First-principles data

V2W3 (C2/m), +2.4% uniaxial strain along [001] by DFT-PBEsol => lattice constant a 12.49 Å, lattice constant b 4.307 Å, lattice constant c 2.765 Å, density 14.74 g/cm³, mean distance to the nearest neighbour 2.595 Å, shortest distance from V to its first shell of neighbours 2.581 Å
Sc3TaO7 (C2221), +1.6% biaxial strain in the (010) plane by DFT-PBEsol => lattice constant a 7.320 Å, lattice constant b 9.904 Å, lattice constant c 7.178 Å, density 5.460 g/cm³, mean distance to the nearest neighbour 2.021 Å, shortest distance from Sc to its first shell of neighbours 2.053 Å
Pb3NiRhO6 (R-3c) by PBE+U => lattice constant a 10.05 Å, lattice constant c 10.96 Å
Co3Sn2 (R-3m), +3% biaxial strain parallel to (0001) by DFT-PBEsol => lattice constant a 5.368 Å, lattice constant c 18.41 Å, density 8.986 g/cm³, mean distance to the nearest neighbour 2.544 Å, shortest distance from Co to its first shell of neighbours 2.505 Å, longest distance from Co to its first shell of neighbours 2.798 Å